formula; symmetry; case; method; remark; result; lab value
orthorhombic BaCdAu2Zn; F222; -; vdW-DF-C09; -; atomic volume 23.6 A^3/atom; -
trigonal ZnCd3S3Se; P3m1; P = 1 GPa; r2SCAN; doubtful; "one-third of the trace of the high-frequency dielectric tensor 5.693; orientationally averaged refractive index in the long-wavelength limit 2.386"; -
CaVNiAs2; I-4m2; -; r2SCAN; -; formation energy from the elements -0.79 eV atom⁻¹; -
tetragonal MgIrZn2; I-4m2; -; PET-OMat-S (machine-learned potential); -; "C44 62.45 GPa; Poisson's ratio from the Hill-averaged bulk and shear moduli 0.334"; -
orthorhombic SrPtGe3; Fmm2; -; LDA; -; N(E) within ~0.4 eV of EF 0.310 states/eV per atom; -
monoclinic Ag3As11; Cm; -; PET-OMat-S (machine-learned potential); -; "shear modulus (VRH average) 16.76 GPa; polycrystalline Young's modulus (Hill) 43.40 GPa; Poisson's ratio from the Hill-averaged bulk and shear moduli 0.294; aggregate compressional wave velocity VP 3.303 km s⁻¹; polycrystalline transverse sound velocity 1.783 km s⁻¹; Debye temperature from elastic wave velocities 200.5 K"; -
rhombohedral Na2LiWO3F3; R3; -; DD-RSH-CAM; -; calculated electronic band gap 9.03 eV; -
rhombohedral Sr3CaN2F2; R-3m; -; r2SCAN+D3(BJ); -; calculated lowest direct bandgap 1.805 eV; -
monoclinic strontium scandate (SrSc2O4); C2/m; -; r2SCAN+D3(BJ); -; average distance from the Sc site to its 4 nearest neighbors 2.077 angstrom; -
α-oxygen; -; P = 3 GPa; HSE06+D3; -; calculated electronic band gap 3.57 eV; -
orthorhombic ZnSiPSb; I2_12_12_1; -; LDA; -; formation energy from the elements -0.07 eV atom⁻¹; -
hexagonal CsRbS; P6_3/mmc; -; LDA; -; atomic volume 31.5 A^3/atom; -
Cd2MnI5Cl; Cm; -3% uniaxial strain along [100]; r2SCAN; -; magnetization M 0.56 μB/atom; -
PbCd2S2Se; Cmc21; -; DD-r2SCANH; -; calculated lowest direct bandgap 3.237 eV; -
Sr2EuAl; P4mm; -; SevenNet-0 (machine-learned potential); -; formation energy from the elements -0.05 eV atom⁻¹; -
tetragonal BaScGa; P4/nmm; -; WC; -; N(E) within ~0.2 eV of EF 0.557 states/eV per atom; -
orthorhombic Zr2RuSi2; Immm; +1% [001] uniaxial strain, lateral dimensions fixed; HSE06; -; calculated electronic band gap 0.00 eV; -
orthorhombic SnGe5Si2; Cmm2; +1.5% biaxial strain parallel to (001); vdW-DF2; -; atomic volume 27.1 A^3/atom; -
rhombohedral Y6BiO12; R-3; ε_[0001] = -1.6%, uniaxial; r2SCAN; -; atomic volume 13.8 A^3/atom; -
rhombohedral Mg2Cd3S5; R3m; -0.75% biaxial strain parallel to (0001); PBEsol; -; static relative permittivity 8.2; -
CoN; F-43m; -; r2SCAN; -; "N(E) within ~0.2 eV of EF 0.719 states/eV per atom; mean carrier speed at the Fermi energy 4.973 10⁵ m/s"; -
monoclinic RbBr2; C2/m; -; r2SCAN; without LO-TO splitting; highest-frequency Γ mode without LO–TO splitting 223 cm-1; -
tetragonal Hg2Mg2Se3Te; P-4m2; -; r2SCAN; -; atomic volume 29.2 A^3/atom; -
tetragonal Cd2SnGeN4; I-4; in the Zn2SnGeN4 lattice; r2SCAN; doubtful; static relative permittivity 10.0; -
tetragonal MoPdZn2; P4/mmm; -; rVV10; -; formation energy from the elements -0.13 eV atom⁻¹; -
trigonal Y2In3Ga3P8; P3m1; -; PBEsol; -; lowest Γ-point phonon frequency excluding acoustic modes (imaginary reported as negative) -35.93 cm-1; -
FeAuNi; I4mm; -; r2SCAN; -; atomic volume 13.5 A^3/atom; -
monoclinic tungsten diphosphide; -; -; r2SCAN; -; formation energy from the elements -0.38 eV atom⁻¹; -
rhombohedral BaTiO3; R3m; -1.6% uniaxial strain along [1-100]; r2SCAN; -; "lattice parameter c 6.994 angstrom; density 6.004 g/cm^3; mean NN distance 2.066 angstrom; shortest bond length from O to its first coordination sphere 1.874 angstrom; maximum distance from O to its first-shell neighbors 1.945 angstrom; average strain perpendicular to the loading direction 0.476 %"; "unstrained BaTiO3 (phase not stated): density 6.02 g/cm³ (with 0.45 wt% Fe2O3); unstrained BaTiO3 (rhombohedral, R3m): a = 5.656, c = 6.951 Å (hexagonal axes)"
orthorhombic Au2GaAlO4; Pnnm; -; PBEsol; -; conduction-band effective mass 0.46 m₀; -
tetragonal Na2Ca2PAs; P4mm; -; LDA; -; formation energy from the elements -0.75 eV atom⁻¹; -
cubic NbMnRuIr; F-43m; -; LAK; doubtful: it includes the strain energy of another functional's geometry; formation energy from the elements -0.57 eV atom⁻¹; -